DFT results

compound & case & functional & remark & result \\
\hline
rearranged form of amorphous Al2O3 with OH, then modified (OH replaced by F: 5.4 per nm²) & recoil ejection of AlF from the surface, kick along the outward normal to the group AlF as a whole, which has 2 Al-O and 2 Al-F bonds to the surface and whose Al lies 1.39 Å below the highest atom, 1.11 nm² cell at 0 K, one trajectory after a recoil of 12.31 eV & r2SCAN molecular dynamics & a learned potential made the glass & ejection angle from the surface normal as the AlF$_{3}$ clears the surface 38 deg; lateral kinetic energy of AlF$_{3}$ as it clears the surface 0.49 eV; rotational and vibrational kinetic energy of AlF$_{3}$ on leaving the surface 3.36 eV; lattice kinetic energy as the departing AlF$_{3}$ clears the slab 1.03 eV; largest slab-atom displacement at the moment the ejected AlF$_{3}$ comes clear 0.41 Å \\
reconstructed clean m-HfO$_{2}$(001) surface, subsequently with O exchanged for 2 F (8.5 per nm²) & recoil ejection of HfF from the surface, simulated at 0 K in a 1.06 nm² cell, one trajectory: HfF (1 Hf-O and 5 Hf-F bonds to the surface, Hf 1.57 Å below the highest atom) kicked as a whole along the outward normal with 6.349 eV & r2SCAN molecular dynamics & may be off, as the trajectory didn't conserve energy well & ejection angle from the surface normal as the HfF$_{4}$ clears the surface 24 deg; lateral kinetic energy of HfF$_{4}$ as it clears the surface 0.10 eV; rotational and vibrational kinetic energy of HfF$_{4}$ on leaving the surface 0.44 eV; lattice kinetic energy as the departing HfF$_{4}$ clears the slab 1.23 eV; largest slab-atom displacement at the moment the ejected HfF$_{4}$ comes clear 1.02 Å \\
Si(100)-(2×1):Cl with one Cl per dimer Si atom & recoil ejection of SiCl from the surface, 0 K, 1.18 nm² cell, one trajectory: SiCl kicked as a whole with 8.587 eV, 50° from the outward normal at random open azimuth, Si 1.94 Å below the topmost atom, 3 Si-Si bonds to the surface & r2SCAN molecular dynamics & may be off, as the trajectory didn't conserve energy well & ejection angle from the surface normal as the SiCl$_{2}$ clears the surface 40 deg; lateral kinetic energy of SiCl$_{2}$ as it clears the surface 0.09 eV; rotational and vibrational kinetic energy of SiCl$_{2}$ on leaving the surface 0.36 eV; lattice kinetic energy as the departing SiCl$_{2}$ clears the slab 1.39 eV; largest slab-atom displacement at the moment the ejected SiCl$_{2}$ comes clear 1.94 Å \\